Calculated properties

compound; symmetry; case; theory; result
HfZr2S2Se4; #156; -; r2SCAN+D3(BJ); calculated smallest direct gap 1.222 eV
BeCdSi2P4; #82; -; DFT (PBEsol); elastic Debye temperature 491.9 K
TaZn2; #139; -; DFT (PBEsol); "transverse speed of sound in a polycrystal 2.473 km/s; elastic Debye temperature 334.4 K"
Ti2PtPdSi2; #31; -; MACE-MPA-0 (machine-learned potential); formation energy -0.94 eV per atom
CrB-type scandium monosilicide; #63; under an applied pressure of 7.5 GPa; r2SCAN-L; volume 16.9 Å³ per atom
V6WO12; #148; -; HSEsol; volume 9.9 Å³ per atom
Pd4PtAg4; #139; -; DFT (r2SCAN); density of states within about 0.2 eV of the Fermi level 0.463 states/eV per atom
NaSrSb; #216; using the NaSrAs cell parameters; hybrid DFT (HSE06); calculated smallest direct gap 2.269 eV
Mg2CdSe3; #36; -; DFT (r2SCAN); "density 4.062 g/cm³; mean distance to the nearest neighbour 2.586 Å; lattice constant a 12.77 Å; lattice constant b 7.372 Å; lattice constant c 6.913 Å; mean distance from Cd to its 4 nearest neighbours 2.660 Å"
RbAlPH; #186; (0001) plane strained biaxially by -1.5%; hybrid DFT (HSE06); strain normal to the (0001) plane 1.003 %
BaHfAs2O8; #147; -; MS0; formation energy -2.39 eV per atom
double perovskite LiLa2NbO6; -; (001) biaxial strain, ε∥ = +1%, ε⊥ = 0; DFT (PBEsol); static dielectric constant 37.5